DFT results

Crystal & Space group & Theory & Result \\
\hline
Co$_5$Nb$_4$Sb$_5$ & I$\bar{4}$ & r²SCAN & Sb 5p electron count per atom (filled states) 3.5; centroid of the occupied Sb 5p PDOS (E$_{VBM}$ = 0) -3.30 eV \\
AuZr & P4/nmm & r²SCAN & Drude plasma energy ħΩ_p 4.46 eV; RMS Fermi velocity 5.40 ×10⁵ m/s; ρ·λ 13.9 ×10⁻¹⁶ Ω m²; minimum unscreened plasma frequency 3.91 eV; highest plasma frequency ω$_p$ in any direction 4.71 eV; ρλ along the most favorable axis 12.3 ×10⁻¹⁶ Ω m² \\